DFT results

revTPSS gives InSn (R-3m) a density of states within about 0.2 eV of the Fermi level of 0.474 states/eV per atom, a mean Fermi velocity of 13.46 10⁵ m/s and an energy relative to the C2/m structure of 1.69 meV/atom.

r2SCAN predicts that trigonal TaSiC2 (P3m1) has a density of states within about 0.2 eV of the Fermi level of 0.496 states/eV per atom and a mean Fermi velocity of 3.230 10⁵ m/s.

r2SCAN gives monoclinic NaY2ScS4 (C2/m) (+3% uniaxial deformation along [010], cell otherwise fixed) (remark: doubtful: the average over energy may be far from the value at the Fermi level itself, and can even change the other way) a density of states within about 0.2 eV of the Fermi level of 0.353 states/eV per atom.

SCAN predicts that tetragonal V3PdCu3In (P4mm) has a density of states within about 0.2 eV of the Fermi level of 0.731 states/eV per atom.